formula & space group & functional & formation energy relative to the convex hull [meV/atom] & atomization energy per atom [eV/atom] & calculated density [g/cm³] & spin-orbit-corrected formation energy per atom [eV/atom] \\
\hline
BiClS$_{2}$Sn & No. 12 & r2SCAN+rVV10 & 58 & 3.34 & 5.34 & -0.584 \\